Calculated properties

HSE06 hybrid DFT gives hexagonal GaO3Sc [P63/mmc, No. 194] a calculated Eg^dir of 4.771 eV.